OFR2 gives TaIr intermetallic (Pnma) a density of states within about 0.2 eV of the Fermi level of 0.451 states/eV per atom.

mBEEF predicts that SrPt₂B₂N (I4/mmm) (at 5 GPa) has a density of states within about 0.2 eV of the Fermi level of 0.228 states/eV per atom.

r2SCAN predicts that ReRh₃ intermetallic (P6₃/mmc) has a density of states within about 0.2 eV of the Fermi level of 1.079 states/eV per atom.

rMS-RPBEl predicts that Ti₃Mo intermetallic (Immm) has a density of states within about 0.2 eV of the Fermi level of 1.236 states/eV per atom and a mean Fermi velocity of 2.738 10⁵ m/s.